formula & symmetry & case & method & remark & ΔP$_{min}$, lowest principal value of the transition-state elastic dipole tensor less the orientational average of the ground-state one (P > 0 for expansion) [eV] & ΔP$_2$ (ΔP$_1$ ≤ ΔP$_2$ ≤ ΔP$_3$), principal values of the saddle-point elastic dipole minus the orientation-averaged ground-state dipole, positive = expansive [eV] & largest eigenvalue of ΔP$_{ij}$ = P$_{ij}$(saddle) − ⟨P$_{ij}$(ground state)⟩ averaged over orientations (positive for lattice expansion) [eV] \\
\hline
silicon & - & Zn interstitial migration, path: the lowest for long-range travel, charge +2 & DFT-r2SCAN & this method missed its lab check & 1.1 & 2.9 & 2.9 \\
beta-Ga2O3 & C2/m & S migration by the interstitial mechanism, path: the lowest for long-range travel along one line, charge +2 & DFT-HSE06 & a rival form or path lies close; not checked against measurements & -14.7 & -1.7 & 3.8 \\
B1 zirconium nitride & - & B interstitial migration, path: the lowest for long-range travel & DFT-PBEsol & a rival form or path lies close; not checked against measurements & -11.6 & -2.3 & 11.2 \\
gallium arsenide & - & Ge interstitial migration, path: the lowest for long-range travel, charge +2 & DFT-HSE06 & the same calculation in r2SCAN missed its lab check & -1.0 & 2.0 & 11.1 \\
alpha-tantalum & - & diffusion of Ta-site Si via Ta vacancies, path: the lowest for long-range travel & DFT-PBEsol & a rival form or path lies close; this method missed its lab check & -3.6 & 2.4 & 3.3 \\
4H-silicon carbide & P6$_3$mc & diffusion of Si-site Te via Si vacancies, path: the lowest for long-range travel within one plane, charge -2 & DFT-r2SCAN & not checked against measurements & -2.8 & 4.4 & 21.4 \\
baddeleyite-type hafnium oxide & - & Ni interstitial migration, path: the lowest for long-range travel within one plane, charge 0 & DFT-r2SCAN & not checked against measurements & 0.5 & 14.3 & 14.9 \\
HZO & Pc & In interstitial migration, an ordered alloy, path: the lowest for long-range travel along one line, charge +1 & DFT-PBEsol & a rival form or path lies close; not checked against measurements & -0.4 & 3.1 & 17.1 \\
hexagonal germanium dioxide & - & diffusion of O-site F via O vacancies, path: the lowest for long-range travel, charge +1 & DFT-PBEsol & a rival form or path lies close; not checked against measurements & -6.3 & -0.5 & 0.7 \\
gallium phosphide & - & Li interstitial migration, path: the lowest for long-range travel, charge +1 & DFT-r2SCAN & not checked against measurements & -0.8 & 2.2 & 2.2 \\
theta-alumina & - & F interstitial migration, path: the lowest for long-range travel along one line, charge -1 & DFT-PBEsol & not checked against measurements & -10.6 & -0.4 & 4.5 \\
indium phosphide & - & diffusion of P-site N via P vacancies, path: the lowest for long-range travel, charge +1 & DFT-PBEsol & a rival form or path lies close; the same calculation in r2SCAN missed its lab check & -4.5 & 2.9 & 10.8 \\
gallium nitride & - & diffusion of Ga-site Si via Ga vacancies, path: the lowest for long-range travel within one plane, charge -2 & DFT-PBEsol & a rival form or path lies close; not checked against measurements & -12.0 & -8.9 & 4.3 \\
bixbyite indium oxide & Ia$\bar{3}$ & Ge interstitial migration, path: the lowest for long-range travel, charge +2 & DFT-HSE06 & a rival form or path lies close; not checked against measurements & -2.6 & -0.1 & 13.6 \\
cubic diamond (carbon) & - & W interstitial migration, path: the lowest for long-range travel, charge 0 & DFT-HSE06 & a rival form or path lies close; the same calculation in r2SCAN missed its lab check & -30.9 & 27.7 & 30.4 \\
alpha-quartz SiO2 & P3221 & S migration by the interstitial mechanism, path: the lowest for long-range travel along one line, charge -2 & DFT-HSE06 & a rival form or path lies close; not checked against measurements & -2.2 & 2.5 & 4.3 \\